Simulation summary

compound; symmetry; case; theory; remark; result
niobium trialuminide; No. 139; indium diffusion via vacancies, occupying the Al lattice site, associated with a missing Al atom; optB86b-vdW on r2SCAN geometries; "not checked against measurements; activation energies built on it missed their lab check"; "barrier to migration parallel to the (001) plane 0.83 eV; upper bound on the migration barrier for three-dimensional diffusion 1.35 eV; highest saddle-point energy for solute jumps, relative to the most stable solute–vacancy pair 0.76 eV"
perovskite SrTiO3/CaTiO3 (110) superlattice; -; 1 and 3 cation planes in turn, stress-free, space group Pcc2, pseudocubic axes a ≤ b; r2SCAN+rVV10; "this method missed its lab check; the cell is polar, so this may be a frozen ferroelectric's response; omits the quantum motion that keeps real SrTiO3 non-polar"; "soft-mode frequency ωs in the a direction 86 cm^-1; soft-mode frequency ωs in the b direction 86 cm^-1; soft-mode wavenumber along c 91 cm^-1; soft-mode fraction of the ionic dielectric constant along a 0.17; relative contribution of the soft mode to the lattice dielectric constant along b 0.17; relative contribution of the soft mode to the lattice dielectric constant along c 0.44"